DFT results

According to ωB97X-D3(BJ), gaseous AlCl2(hmds)⁻ (doublet, anion of: (bis(trimethylsilyl)amido)dichloroaluminium) has a zero-point energy of 6.352 eV.
At the ωB97X-D3(BJ) level, gaseous BCl2(hmds) (name: (bis(trimethylsilyl)amino)dichloroborane) shows a zero-point energy of 6.505 eV.
At the ωB97X-D3(BJ) level, gaseous S(OiPr)2⁻ (doublet, anion of: diisopropoxosulfur) shows a zero-point energy of 5.307 eV.
At the ωB97X-D3(BJ) level, gaseous NbF5(py)⁻ (doublet, anion of: pentafluoro(pyridine)niobium) shows a zero-point energy of 2.746 eV.
According to ωB97X-D3(BJ), gaseous Sc(vinyl)3⁺ (doublet, rearranged, cation of: trivinylscandium) has a zero-point energy of 3.486 eV.
At the ωB97X-D3(BJ) level, gaseous MnCp(CO)(NH3)⁺ (sextet, cation of: ammine(carbonyl)(cyclopentadienyl)manganese) (remark: a ground state's spin is unsure) shows a zero-point energy of 3.510 eV.
According to ωB97X-D3(BJ), gaseous BMe2(acac)⁻ (doublet, anion of: (acetylacetonato)dimethylborane) has a zero-point energy of 5.146 eV.